Calculated properties

lithium nickel tin oxide (LiNiSnO4) (Imma, no. 74), (1 0 1) surface; r²SCAN (remark: may be polar); surface energy per unit area 1.08 J m-2
lead zirconium oxide (PbZrO4) (I41/a, no. 88), (1 1 2) surface; r²SCAN; surface energy per unit area 1.08 J m-2
PtSeS (P3m1, no. 156), (11-20) surface; r²SCAN+rVV10; surface energy per unit area 1.38 J m-2
Pb2BiAsTe2 (C2/c, no. 15), (1 1 -1) surface; r²SCAN+rVV10; surface energy per unit area 0.47 J m-2
lithium zinc oxide (Li10Zn4O9) (P42/nmc, no. 137), (1 0 0) surface; r²SCAN; surface energy per unit area 1.00 J m-2
iron aluminum germanide (Fe3AlGe) (R-3m, no. 166), (10-11) surface; r²SCAN; surface energy per unit area 1.80 J m-2
Li2CaPt3 intermetallic (P6/mmm, no. 191), (0001) surface; r²SCAN; surface energy per unit area 1.05 J m-2
Ti6Si2B (P-62m, no. 189), (11-21) surface; r²SCAN; surface energy per unit area 2.35 J m-2
CdInSbTe (R3m, no. 160), (11-23) surface; r²SCAN+rVV10; surface energy per unit area 0.57 J m-2
antiperovskite Sc3AlN, (1 0 0) surface; r²SCAN; surface energy per unit area 1.52 J m-2
TaMo intermetallic (Cmmm, no. 65), (0 0 1) surface; r²SCAN+rVV10; surface energy per unit area 3.26 J m-2
Ti3SnN2 (P63/mmc), (10-12) surface; r²SCAN; surface energy per unit area 1.30 J m-2
scandium manganese germanide (Sc3Mn4Ge4) (Immm, no. 71), (0 1 5) surface; r²SCAN; surface energy per unit area 1.46 J m-2
FePt2Cu intermetallic (I4/mmm, no. 139), (2 1 3) surface; r²SCAN; surface energy per unit area 2.12 J m-2
InSn2Bi intermetallic (I-42d, no. 122), (1 1 6) surface; r²SCAN+rVV10; surface energy per unit area 0.54 J m-2
sodium aluminum selenide (NaAlSe2) (I-42d, no. 122), (2 1 1) surface; r²SCAN; surface energy per unit area 0.52 J m-2